Computed values

vdW-DF2 predicts that Pt9 Ti2 Zr1 (P-3m1) (remark: doubtful: it includes the strain energy of another functional's geometry) has a mixing energy relative to TiPt3 and ZrPt3 in the Pm-3m structure of 4.564 meV/atom.